Relaxed structures from a DFT study of OH adsorbed on Mo(110) precovered with 2.9 (CH3)3CN per nm²

They can include metastable forms and reference structures, such as a clean host or a free molecule. Learned potentials proposed many of the starting structures, and made any amorphous part.

A slab (C20H46Mo100N5O), relaxed in rev-vdW-DF2 with the first 50 atoms held:
172
Lattice="13.6343 0 0 -4.5448 12.8545 0 0 0 25" pbc="T T F"
Mo 0 0 6
Mo 2.727 0 6
Mo 5.454 0 6
Mo 8.181 0 6
Mo 10.907 0 6
Mo -0.909 2.571 6
Mo 1.818 2.571 6
Mo 4.545 2.571 6
Mo 7.272 2.571 6
Mo 9.998 2.571 6
Mo -1.818 5.142 6
Mo 0.909 5.142 6
Mo 3.636 5.142 6
Mo 6.363 5.142 6
Mo 9.089 5.142 6
Mo -2.727 7.713 6
Mo 0 7.713 6
Mo 2.727 7.713 6
Mo 5.454 7.713 6
Mo 8.181 7.713 6
Mo -3.636 10.284 6
Mo -0.909 10.284 6
Mo 1.818 10.284 6
Mo 4.545 10.284 6
Mo 7.272 10.284 6
Mo 0.909 1.286 8.226
Mo 3.636 1.286 8.226
Mo 6.363 1.286 8.226
Mo 9.089 1.286 8.226
Mo 11.816 1.286 8.226
Mo 0 3.856 8.226
Mo 2.727 3.856 8.226
Mo 5.454 3.856 8.226
Mo 8.181 3.856 8.226
Mo 10.907 3.856 8.226
Mo -0.909 6.427 8.226
Mo 1.818 6.427 8.226
Mo 4.545 6.427 8.226
Mo 7.272 6.427 8.226
Mo 9.999 6.427 8.226
Mo -1.818 8.998 8.226
Mo 0.909 8.998 8.226
Mo 3.636 8.998 8.226
Mo 6.363 8.998 8.226
Mo 9.089 8.998 8.226
Mo -2.727 11.569 8.226
Mo 0 11.569 8.226
Mo 2.727 11.569 8.226
Mo 5.454 11.569 8.226
Mo 8.181 11.569 8.226
Mo 1.826 2.568 10.399
Mo 10.008 2.576 10.422
Mo 11.808 5.125 10.415
Mo 5.469 7.721 10.448
Mo 1.838 10.271 10.379
Mo 9.99 10.287 10.425
Mo 2.727 0.013 10.474
Mo 8.181 0.01 10.462
Mo -0.895 2.563 10.458
Mo 4.529 2.587 10.459
Mo 7.275 2.569 10.464
Mo 0.905 5.133 10.477
Mo 6.347 5.127 10.451
Mo 9.075 5.143 10.466
Mo 3.639 5.152 10.479
Mo -2.726 7.714 10.476
Mo 0.001 7.705 10.463
Mo 2.738 7.718 10.475
Mo 8.172 7.712 10.476
Mo -0.907 10.283 10.469
Mo 4.544 10.285 10.456
Mo 7.284 10.267 10.454
Mo 9.091 12.843 10.483
Mo 0.914 12.851 10.468
Mo 6.363 12.851 10.485
Mo 0.858 1.348 12.639
Mo 3.57 1.271 12.632
Mo 6.35 1.325 12.617
Mo 11.729 1.325 12.648
Mo 5.493 3.849 12.64
Mo 10.909 3.848 12.566
Mo -0.001 3.885 12.581
Mo 8.178 3.884 12.578
Mo 1.812 6.426 12.607
Mo 10.086 6.38 12.576
Mo -1.843 8.991 12.634
Mo 0.934 9.021 12.642
Mo 3.632 8.975 12.589
Mo 6.345 9.023 12.629
Mo -2.682 11.49 12.649
Mo 0.1 11.505 12.57
Mo 2.709 11.54 12.633
Mo 5.519 11.512 12.575
Mo 9.088 1.262 12.665
Mo 2.716 3.763 12.654
Mo -0.909 6.427 12.665
Mo 4.528 6.399 12.658
Mo 7.29 6.444 12.656
Mo 9.109 9.056 12.671
Mo 8.257 11.632 12.695
N 7.682 0.284 13.924
N 4.051 4.758 13.943
N -0.416 8.039 13.942
N 7.746 8.064 13.927
N 13.121 0.477 13.979
O -1.177 12.402 14.026
H -1.101 12.323 14.995
H 4.986 11.8 15.296
C 7.726 0.167 15.41
H 0.133 2.71 15.419
H 2.459 3.102 15.444
C 3.98 4.659 15.437
C -0.376 8.021 15.433
C 7.796 8.089 15.422
C 13.193 0.601 15.467
H 4.886 2.69 15.51
H 1.791 4.747 15.54
H 7.178 5.992 15.548
H 1.434 6.844 15.465
H 5.614 8.27 15.525
H 8.949 9.939 15.499
H 3.488 10.861 15.494
H 1.723 0.767 15.585
H 5.66 0.829 15.645
H 9.37 1.592 15.606
H 12.015 2.437 15.556
H 6.065 4.023 15.58
H -0.864 5.906 15.631
H 8.929 6.241 15.64
H 3.536 6.786 15.645
H -2.286 6.967 15.593
H 9.934 8.46 15.562
H 1.727 8.6 15.569
H -1.866 9.617 15.586
H 6.484 9.807 15.632
H -0.17 10.169 15.641
H -3.433 11.934 15.627
H 1.323 11.911 15.557
H 7.755 2.322 15.731
H 11.104 0.162 15.795
H 7.6 11.574 15.776
C 4.004 11.786 15.801
C -0.634 2.067 15.882
C 5.069 3.694 15.919
C 2.619 4.105 15.876
H 5.243 6.355 15.863
C 1.061 7.786 15.9
C 6.51 8.751 15.939
C 8.994 8.915 15.902
C 0.924 0.112 15.97
C 8.352 1.438 16.002
C 7.957 6.658 15.951
C -1.255 6.881 15.967
C -0.862 9.377 15.97
C 1.756 12.844 15.954
C 4.217 6.032 16.064
C 7.536 12.622 16.102
H 4.178 11.751 16.889
H -0.563 2.166 16.978
H 5.077 3.634 17.02
H 2.575 4.021 16.975
H 1.114 7.7 16.998
H 6.463 8.707 17.04
H 9.01 8.971 17.004
H 0.958 0.128 17.07
H 8.41 1.37 17.1
H 7.902 6.637 17.052
H -1.277 6.889 17.069
H -0.896 9.368 17.072
H 1.766 12.792 17.055
H 4.076 5.994 17.156
H 7.6 12.654 17.201

A slab (C20H46Mo100N5O), relaxed in rev-vdW-DF2 with the first 50 atoms held:
172
Lattice="13.6343 0 0 -4.5448 12.8545 0 0 0 25" pbc="T T F"
Mo 0 0 6
Mo 2.727 0 6
Mo 5.454 0 6
Mo 8.181 0 6
Mo 10.907 0 6
Mo -0.909 2.571 6
Mo 1.818 2.571 6
Mo 4.545 2.571 6
Mo 7.272 2.571 6
Mo 9.998 2.571 6
Mo -1.818 5.142 6
Mo 0.909 5.142 6
Mo 3.636 5.142 6
Mo 6.363 5.142 6
Mo 9.089 5.142 6
Mo -2.727 7.713 6
Mo 0 7.713 6
Mo 2.727 7.713 6
Mo 5.454 7.713 6
Mo 8.181 7.713 6
Mo -3.636 10.284 6
Mo -0.909 10.284 6
Mo 1.818 10.284 6
Mo 4.545 10.284 6
Mo 7.272 10.284 6
Mo 0.909 1.286 8.226
Mo 3.636 1.286 8.226
Mo 6.363 1.286 8.226
Mo 9.089 1.286 8.226
Mo 11.816 1.286 8.226
Mo 0 3.856 8.226
Mo 2.727 3.856 8.226
Mo 5.454 3.856 8.226
Mo 8.181 3.856 8.226
Mo 10.907 3.856 8.226
Mo -0.909 6.427 8.226
Mo 1.818 6.427 8.226
Mo 4.545 6.427 8.226
Mo 7.272 6.427 8.226
Mo 9.999 6.427 8.226
Mo -1.818 8.998 8.226
Mo 0.909 8.998 8.226
Mo 3.636 8.998 8.226
Mo 6.363 8.998 8.226
Mo 9.089 8.998 8.226
Mo -2.727 11.569 8.226
Mo 0 11.569 8.226
Mo 2.727 11.569 8.226
Mo 5.454 11.569 8.226
Mo 8.181 11.569 8.226
Mo 1.826 2.555 10.39
Mo 4.529 2.584 10.449
Mo 10.009 2.58 10.421
Mo 6.348 5.122 10.446
Mo 11.818 5.13 10.422
Mo 5.483 7.722 10.438
Mo 1.838 10.263 10.388
Mo 9.988 10.286 10.421
Mo 2.729 0.009 10.475
Mo 8.18 0.01 10.464
Mo -0.894 2.564 10.459
Mo 7.27 2.572 10.466
Mo 0.911 5.138 10.488
Mo 9.079 5.144 10.466
Mo 3.633 5.16 10.466
Mo -2.723 7.713 10.476
Mo 0.007 7.703 10.479
Mo 2.737 7.711 10.486
Mo 8.175 7.71 10.475
Mo -0.905 10.283 10.467
Mo 4.542 10.284 10.459
Mo 7.286 10.271 10.454
Mo 0.915 12.845 10.468
Mo 9.09 12.841 10.484
Mo 6.361 12.851 10.483
Mo 0.858 1.338 12.636
Mo 3.579 1.278 12.635
Mo 6.351 1.328 12.616
Mo 11.729 1.323 12.642
Mo 2.71 3.746 12.618
Mo 5.503 3.821 12.612
Mo -0.01 3.886 12.577
Mo 8.184 3.882 12.577
Mo 10.912 3.854 12.57
Mo 4.584 6.408 12.63
Mo 10.09 6.374 12.569
Mo -1.856 9.003 12.626
Mo 3.627 8.985 12.582
Mo 6.356 9.029 12.62
Mo -2.684 11.481 12.65
Mo 0.104 11.505 12.568
Mo 2.709 11.547 12.647
Mo 5.518 11.512 12.576
Mo 9.087 1.262 12.661
Mo -0.866 6.442 12.689
Mo 1.896 6.361 12.704
Mo 7.274 6.443 12.673
Mo 0.939 8.994 12.657
Mo 9.106 9.043 12.676
Mo 8.258 11.625 12.693
N 7.672 0.31 13.931
N 3.365 5.253 13.928
N 7.737 8.054 13.936
N 13.114 0.474 13.973
N -0.469 8.099 13.956
O -1.185 12.415 14.02
H -1.131 12.355 14.991
H 5.539 4.202 15.112
H 4.252 2.956 15.271
C 7.68 0.255 15.421
H -0.084 2.748 15.42
C 3.526 5.013 15.403
C -0.463 8.139 15.446
C 7.748 8.069 15.432
H 4.837 11.744 15.435
C 13.163 0.597 15.461
H 11.83 2.325 15.546
H 1.948 3.534 15.536
H 6.978 6.022 15.544
H 1.454 7.165 15.517
H 5.581 8.376 15.484
H -2.066 9.635 15.493
H 9.037 9.827 15.521
H 1.68 0.914 15.566
H 5.69 1.137 15.579
H 9.439 1.537 15.593
C 4.595 3.936 15.637
H -2.275 6.921 15.592
H 9.896 8.275 15.645
H 1.558 8.936 15.618
H 6.532 9.861 15.612
H -0.412 10.294 15.622
H 3.26 10.935 15.561
H 1.169 12.201 15.569
H 7.891 2.41 15.672
H -0.769 5.996 15.702
H 8.743 6.144 15.663
H -3.368 12.046 15.658
H 6.576 12.793 15.733
H 1.375 5.188 15.818
H 5.031 6.505 15.775
H 3.39 7.164 15.824
H 7.774 11.479 15.789
C 6.233 0.246 15.937
C 12.841 2.04 15.878
C 0.977 8.056 15.944
C 6.492 8.806 15.919
C 8.985 8.81 15.943
C -1.07 9.465 15.93
C 3.833 11.822 15.882
C 0.925 0.219 15.973
C 8.408 1.486 15.979
C 2.21 4.499 16
C 7.798 6.629 15.959
C -1.252 6.942 15.997
C 4.003 6.295 16.09
C 7.58 12.519 16.083
H 4.84 3.848 16.709
H 6.216 0.242 17.039
H -0.738 2.143 16.974
H 1.021 7.985 17.044
H 6.416 8.764 17.018
H 8.968 8.886 17.044
H -1.156 9.472 17.029
H 3.937 11.798 16.979
H 0.96 0.268 17.073
H 8.447 1.451 17.08
H 2.314 4.349 17.087
H 7.723 6.613 17.059
H -1.306 6.98 17.097
H 3.997 6.176 17.186
H 7.602 12.583 17.183

A slab (C20H46Mo100N5O), relaxed in rev-vdW-DF2 with the first 50 atoms held:
172
Lattice="13.6343 0 0 -4.5448 12.8545 0 0 0 25" pbc="T T F"
Mo 0 0 6
Mo 2.727 0 6
Mo 5.454 0 6
Mo 8.181 0 6
Mo 10.907 0 6
Mo -0.909 2.571 6
Mo 1.818 2.571 6
Mo 4.545 2.571 6
Mo 7.272 2.571 6
Mo 9.998 2.571 6
Mo -1.818 5.142 6
Mo 0.909 5.142 6
Mo 3.636 5.142 6
Mo 6.363 5.142 6
Mo 9.089 5.142 6
Mo -2.727 7.713 6
Mo 0 7.713 6
Mo 2.727 7.713 6
Mo 5.454 7.713 6
Mo 8.181 7.713 6
Mo -3.636 10.284 6
Mo -0.909 10.284 6
Mo 1.818 10.284 6
Mo 4.545 10.284 6
Mo 7.272 10.284 6
Mo 0.909 1.286 8.226
Mo 3.636 1.286 8.226
Mo 6.363 1.286 8.226
Mo 9.089 1.286 8.226
Mo 11.816 1.286 8.226
Mo 0 3.856 8.226
Mo 2.727 3.856 8.226
Mo 5.454 3.856 8.226
Mo 8.181 3.856 8.226
Mo 10.907 3.856 8.226
Mo -0.909 6.427 8.226
Mo 1.818 6.427 8.226
Mo 4.545 6.427 8.226
Mo 7.272 6.427 8.226
Mo 9.999 6.427 8.226
Mo -1.818 8.998 8.226
Mo 0.909 8.998 8.226
Mo 3.636 8.998 8.226
Mo 6.363 8.998 8.226
Mo 9.089 8.998 8.226
Mo -2.727 11.569 8.226
Mo 0 11.569 8.226
Mo 2.727 11.569 8.226
Mo 5.454 11.569 8.226
Mo 8.181 11.569 8.226
Mo 1.819 2.56 10.441
Mo 4.565 2.593 10.446
Mo -1.804 5.131 10.397
Mo 5.451 7.711 10.399
Mo 1.843 10.296 10.42
Mo 9.987 10.274 10.441
Mo 3.625 12.847 10.446
Mo -4.525 12.852 10.441
Mo 2.722 0.005 10.465
Mo 5.457 0.012 10.471
Mo -0.91 2.574 10.459
Mo 7.276 2.569 10.472
Mo 9.989 2.566 10.469
Mo 0.909 5.127 10.475
Mo 3.634 5.135 10.479
Mo 9.102 5.132 10.463
Mo 6.357 5.151 10.462
Mo -2.72 7.705 10.463
Mo 0.01 7.718 10.47
Mo 2.735 7.72 10.475
Mo 8.169 7.707 10.457
Mo -0.907 10.278 10.48
Mo 4.548 10.279 10.458
Mo 7.271 10.288 10.468
Mo 6.371 12.85 10.477
Mo 0.041 11.477 12.542
Mo 11.908 1.239 12.579
Mo 0.888 1.3 12.627
Mo 3.609 1.272 12.633
Mo 6.271 1.25 12.649
Mo 9.173 1.323 12.624
Mo 5.49 3.804 12.649
Mo 0.026 3.869 12.591
Mo 8.159 3.886 12.65
Mo 10.944 3.897 12.632
Mo -0.925 6.394 12.642
Mo 1.821 6.425 12.605
Mo 4.594 6.444 12.647
Mo 7.281 6.446 12.578
Mo 10.011 6.417 12.572
Mo 3.608 8.999 12.581
Mo 6.345 8.971 12.622
Mo 9.166 8.966 12.583
Mo 2.788 11.559 12.649
Mo 2.749 3.884 12.665
Mo -1.841 9.005 12.655
Mo 0.906 8.981 12.656
Mo 8.157 11.518 12.672
Mo -2.753 11.555 12.663
Mo 5.4 11.613 12.65
N 2.259 0.298 13.93
N 9.563 2.971 13.928
N -0.467 8.001 13.94
N 6.722 10.575 13.94
N 4.159 4.842 13.952
O 2.062 12.739 14.288
H 7.325 0.093 14.918
H 11.45 1.621 15.254
C 2.271 0.276 15.425
C 9.73 2.955 15.411
H 11.881 3.341 15.441
C 4.232 4.967 15.445
H 1.279 6.628 15.444
H 5.22 6.904 15.406
C -0.407 7.98 15.432
H 7.413 8.344 15.442
H 4.975 9.106 15.427
H 8.724 9.549 15.428
C 6.721 10.419 15.427
H 4.021 1.585 15.471
H 1.342 2.259 15.498
H 6.39 4.745 15.519
H 3.444 7.012 15.513
H -3.587 11.394 15.548
H 0.204 0.91 15.644
H 8.995 0.928 15.648
H 5.506 3.2 15.621
H 10.161 5.08 15.559
H -0.296 5.803 15.579
H -2.374 8.917 15.627
H 1.461 9.102 15.572
H 0.008 10.126 15.561
H 4.59 10.826 15.647
H -1.853 11.009 15.604
H -0.142 12.72 15.634
H 7.717 2.191 15.738
H 2.076 4.706 15.65
H 8.436 4.69 15.722
H -2.4 7.144 15.683
H 8.076 12.102 15.696
C 11.171 2.562 15.764
C 7.72 9.327 15.835
H 6.353 12.512 15.834
C 3.675 0.641 15.921
C 1.207 1.259 15.933
H 3.03 3.239 15.938
C 5.498 4.255 15.938
C 4.323 6.441 15.853
C 0.274 6.692 15.895
C 0.419 9.175 15.932
C 5.314 10.037 15.908
C -2.613 11.728 15.936
C 8.752 1.94 16.019
C 9.45 4.352 15.981
C -1.833 8.033 15.997
C 3.006 4.322 16.09
C 7.106 11.751 16.075
H 11.286 2.406 16.85
H 4.398 6.533 16.949
H 7.801 9.258 16.932
H 3.69 0.749 17.018
H 1.243 1.34 17.032
H 5.559 4.291 17.038
H 0.389 6.675 16.991
H 0.434 9.204 17.033
H 5.307 9.893 17
H -2.651 11.714 17.038
H 8.828 1.927 17.118
H 9.553 4.349 17.078
H -1.81 8.07 17.098
H 2.99 4.515 17.176
H 7.171 11.65 17.17

A slab (C20H46Mo100N5O), relaxed in rev-vdW-DF2 with the first 50 atoms held:
172
Lattice="13.6343 0 0 -4.5448 12.8545 0 0 0 25" pbc="T T F"
Mo 0 0 6
Mo 2.727 0 6
Mo 5.454 0 6
Mo 8.181 0 6
Mo 10.907 0 6
Mo -0.909 2.571 6
Mo 1.818 2.571 6
Mo 4.545 2.571 6
Mo 7.272 2.571 6
Mo 9.998 2.571 6
Mo -1.818 5.142 6
Mo 0.909 5.142 6
Mo 3.636 5.142 6
Mo 6.363 5.142 6
Mo 9.089 5.142 6
Mo -2.727 7.713 6
Mo 0 7.713 6
Mo 2.727 7.713 6
Mo 5.454 7.713 6
Mo 8.181 7.713 6
Mo -3.636 10.284 6
Mo -0.909 10.284 6
Mo 1.818 10.284 6
Mo 4.545 10.284 6
Mo 7.272 10.284 6
Mo 0.909 1.286 8.226
Mo 3.636 1.286 8.226
Mo 6.363 1.286 8.226
Mo 9.089 1.286 8.226
Mo 11.816 1.286 8.226
Mo 0 3.856 8.226
Mo 2.727 3.856 8.226
Mo 5.454 3.856 8.226
Mo 8.181 3.856 8.226
Mo 10.907 3.856 8.226
Mo -0.909 6.427 8.226
Mo 1.818 6.427 8.226
Mo 4.545 6.427 8.226
Mo 7.272 6.427 8.226
Mo 9.999 6.427 8.226
Mo -1.818 8.998 8.226
Mo 0.909 8.998 8.226
Mo 3.636 8.998 8.226
Mo 6.363 8.998 8.226
Mo 9.089 8.998 8.226
Mo -2.727 11.569 8.226
Mo 0 11.569 8.226
Mo 2.727 11.569 8.226
Mo 5.454 11.569 8.226
Mo 8.181 11.569 8.226
Mo 5.453 0.01 10.415
Mo 1.803 2.547 10.443
Mo 7.272 2.558 10.448
Mo 0.941 5.148 10.438
Mo -2.708 7.699 10.4
Mo 2.739 7.696 10.447
Mo 5.459 7.726 10.435
Mo 6.369 12.838 10.374
Mo 8.185 0.001 10.471
Mo -0.912 2.585 10.457
Mo 4.539 2.565 10.462
Mo 9.991 2.573 10.493
Mo -1.807 5.142 10.482
Mo 3.637 5.14 10.467
Mo 6.379 5.141 10.479
Mo 9.092 5.147 10.479
Mo -0.003 7.712 10.464
Mo 8.195 7.71 10.459
Mo -3.623 10.272 10.466
Mo -0.91 10.296 10.472
Mo 1.814 10.283 10.485
Mo 4.534 10.282 10.465
Mo 7.274 10.29 10.455
Mo -1.818 12.853 10.47
Mo 9.079 12.851 10.454
Mo 9.159 1.25 12.578
Mo 11.805 1.203 12.61
Mo 0.962 1.252 12.611
Mo 3.67 1.312 12.581
Mo 6.359 1.301 12.626
Mo 0.051 3.842 12.637
Mo 5.471 3.867 12.561
Mo -0.922 6.417 12.579
Mo 1.813 6.447 12.626
Mo 0.973 8.943 12.58
Mo 6.422 8.935 12.571
Mo -1.831 8.973 12.646
Mo 9.112 8.988 12.555
Mo -2.753 11.596 12.643
Mo 2.663 11.582 12.631
Mo 5.466 11.58 12.632
Mo 8.16 11.566 12.59
Mo 11.001 3.814 12.672
Mo 2.709 3.861 12.669
Mo 8.206 3.898 12.743
Mo 7.244 6.433 12.653
Mo 10.012 6.405 12.654
Mo 4.551 6.461 12.672
Mo 3.674 9.025 12.675
Mo 0.007 11.568 12.665
N 12.46 2.696 13.922
N 3.206 5.451 13.944
N -1.407 10.597 13.926
N 4.083 10.692 13.942
N 8.611 5.578 14.013
O 7.858 2.098 14.064
H 7.918 1.956 15.027
H 0.878 1.539 15.23
H 13.143 0.388 15.359
C 12.554 2.494 15.405
C 3.201 5.44 15.44
H 6.892 7.114 15.449
H 0.306 9.145 15.41
C -1.369 10.544 15.418
C 4.181 10.738 15.431
H 9.181 0.008 15.471
H 10.858 1.153 15.517
H 2.41 3.395 15.501
H 1.04 5.784 15.468
C 8.611 5.753 15.499
H 8.469 7.927 15.465
H -1.285 8.366 15.544
H 5.809 9.293 15.473
H 6.353 10.989 15.494
H 0.436 11.769 15.549
H 10.572 6.696 15.591
H 2.011 7.249 15.649
H 4.524 7.169 15.567
H -3.383 9.722 15.601
H -3.318 11.502 15.63
H 2.895 12.484 15.623
C -0.103 1.353 15.718
H 10.423 2.867 15.689
H 4.172 3.503 15.66
H 6.941 4.35 15.658
H -1.105 4.657 15.74
H 10.599 4.923 15.712
H 5.347 5.598 15.676
H 3.269 8.787 15.665
H -1.082 12.692 15.661
H 0.496 3.906 15.789
H 2.122 10.143 15.757
C 3.224 3.991 15.945
C 1.951 6.188 15.928
C 7.908 7.068 15.868
C -0.695 9.24 15.864
C 5.582 10.297 15.873
C 3.91 12.169 15.92
C 11.176 2.112 15.955
C 10.049 5.822 16.013
C 4.446 6.149 15.974
C 3.13 9.81 16.04
C -2.803 10.586 15.964
C -0.589 11.752 15.957
H 8.527 3.666 16.109
C -0.554 3.767 16.068
C 7.896 4.566 16.162
H 0.08 1.281 16.803
H 3.127 3.957 17.042
H 1.857 6.119 17.024
H 7.842 7.173 16.964
H -0.583 9.208 16.96
H 5.652 10.255 16.972
H 3.993 12.223 17.017
H 11.207 2.011 17.052
H 10.07 5.894 17.113
H 4.42 6.211 17.075
H 3.205 9.795 17.139
H -2.794 10.572 17.066
H -0.527 11.714 17.056
H -0.611 3.692 17.166
H 7.696 4.773 17.225
